First-principles data

* ZnSe, H(i)-V(Se) complex, +1 charge state, C_2v configuration: r2SCAN meta-GGA H–Zn separation averaged over 2 neighbours of the defect's hydrogen atom (64-site supercell, single-k-point sampling) 1.781 Å, total spin magnetic moment 0 μB